Calculated properties

Crystal	Space group	Case	Method	Remark	Result
GaAs	F4̄3m	under isotropic tensile stress	DFT (r2SCAN)	not checked against measurements	theoretical isotropic tensile strength σth (first peak in true stress) 11.1 GPa; mean linear engineering strain at peak stress 14 %; σ_ideal/(3B) 0.051
LiTaO₃	R3c	LiNbO3-type structure, in hydrostatic tension	DFT (r2SCAN)	not checked against measurements	theoretical isotropic tensile strength σth (first peak in true stress) 10.6 GPa; mean linear engineering strain at peak stress 5.4 %; σ_ideal/(3B) 0.025
Rh	Fm3̄m	under isotropic tensile stress	DFT (r2SCAN)	not checked against measurements; run without spin, though a magnetic state lies lower at the highest stress; in r2SCAN an instability sets in before the peak	theoretical isotropic tensile strength σth (first peak in true stress) 38.7 GPa; mean linear engineering strain at peak stress 12 %; σ_ideal/(3B) 0.046
SiO₂	P3₁21	α-quartz-type, under isotropic tensile stress	DFT (PBEsol)	not checked against measurements	theoretical isotropic tensile strength σth (first peak in true stress) 28.8 GPa; mean linear engineering strain at peak stress 17.3 %